Calculated properties

Crystal	Space group	Case	Functional	Remark	ΔE_f [eV]
TiNiSi₄	C2/m, no. 12	neutral Si antisite on the Ni site (Si_Ni), 36-atom host supercell, chemical potentials taken from the elemental phases	PBEsol	-	3.2
Pb4S3Se	P-1	neutral Se vacancy, 32-atom cell, from the pure elements	r2SCAN	doubtful	2.4
KCr₃O₈	P1̄, no. 2	neutral O-site vacancy (V_O) (site 1 of 3), 36-atom host supercell, chemical potentials taken from the elemental phases	r²SCAN+rVV10	-	4.2
In3GaN2As2	Cm	neutral In-on-Ga antisite, 48-atom cell, from the pure elements	r2SCAN	-	0.5